1. Ag4 Eu1 In8 (Fmmm): PBE+U formation energy -0.1 eV per atom
2. TiTaGe2Si2 (C2): GGA-PBE (remark: doubtful: it includes the strain energy of another functional's geometry) formation energy -0.4 eV per atom